Computed values

With HSE06 hybrid DFT, we obtain for Ga substituting for As near the interface of Al₂O₃ with As-terminated GaAs(001) (1.5 Å into the GaAs from interface 2, the lower As-terminated (001) face of GaAs against Al2O3, at a site bonded to 1 Al + 1 As + 2 Ga) (remark: one site in one model; this method missed its lab check) a transition level above valence band of GaAs (-1/-2) of 0.87 eV, a transition level below conduction band of GaAs (-1/-2) of 0.38 eV, a transition level above valence band of amorphous Al2O3 (-1/-2) of 4.51 eV and a transition level below conduction band of amorphous Al2O3 (-1/-2) of 0.92 eV.
Calculations on an As dangling bond (backed by three Ga) with added F near the interface of HfO2 on GaAs(110) (0.9 Å into the GaAs from interface 1, the upper (110) face of GaAs against HfO2) with HSE06 hybrid DFT (remark: one site in one model; one charge is only metastable; a lower structure may be missing; the passivant also bonds to other atoms; the passivant doesn't stay bonded at the defect; the defect moves or rebonds away from this site; this method missed its lab check) yield a transition level above valence band of GaAs (0/-1) of -0.40 eV.